Calculated properties

When Ca2NiO4 in I4/mmm is calculated with r2SCAN+U, the Ni NQCC (absolute value) is 5.83 MHz and the highest ν_NQR(Ni) is 2.91 MHz.
We ran r2SCAN+U on CaMnGe2O7 in C2 and found that its band gap pressure coefficient is 56.2 meV/GPa, its calculated band-gap deformation potential dE_g/d ln V is -6.74 eV, its calculated dE_g^dir/d ln V is -6.18 eV, its d ln M/d ln V is 0.47 and its hydrostatic bulk modulus is 120 GPa.
We ran DFT (r2SCAN) on Ba₂Ni₂Ga in C2/c, No. 15 and found that its gallium 4p occupation number per atom is 2.9 and its normalized first moment of the occupied Ga 4p projected density of states about E_F is -2.21 eV.
When MnH₂Se₂O₈ in P2₁/c, No. 14 is calculated with r2SCAN+U, the nearest-neighbour H–O distance is 0.99 Å, the nearest-neighbour Se–O distance is 1.61 Å and the nearest-neighbour Mn–O distance is 2.14 Å.
When Sr2Pd4Ge3As in P-4m2 is calculated with DFT (r2SCAN), the absorption cross section per unit volume of a small sphere in water from 400 to 700 nm is 34 μm²/μm³ and the absorption cross section per unit volume of a small sphere in water from 700 to 1350 nm is 4.2 μm²/μm³.
When the 119Sn Mössbauer parameters of Ca₂AgSn₃ in Cm, No. 8 is calculated with DFT (r2SCAN), the average isomer shift relative to CaSnO₃ or SnO₂ is 2.12 mm/s.
We ran hybrid DFT (HSE06) on SrCo₂Si₂ in Fddd, No. 70 and found that its calculated band-gap energy is 0.00 eV.
We ran r2SCAN shifted to the HSE06 gap on NaLiTeS₃ in P2₁/m, No. 11 and found that its calculated offset of the absorption onset above the band gap is 0.38 eV, its direct absorption edge (α = 10 μm⁻¹) is 2.36 eV, its direct-transition absorption coefficient α(589 nm) is 2.9 per μm and its limiting efficiency of a 0.5-micrometre-thick solar cell based on the direct absorption spectrum is 19.2 %.